Simulation summary

Compound, System, Functional, Remark, Quadrupole coupling C_Q of ⁶⁷Zn [MHz], Field-gradient asymmetry η
low-density amorphous InGaZnO4 (5.53 g/cm³), "Zn atom (bonded to 5 O; 3.76 Å from the defect) at an O vacancy holding one H (charge -1; as H on metal; the missing O was bonded to 3 In and 1 Ga; nearest metals Ga at 2.0 Å, In at 2.2 Å, In at 2.3 Å, In at 2.7 Å and In at 3.0 Å)", DFT (r2SCAN), "such values missed their lab check; a learned potential made the glass; metals trap two of the electrons, and in HSE06 such forms are almost never as stable as charge +1; the sign means little, as η is near 1", -13.3, 0.94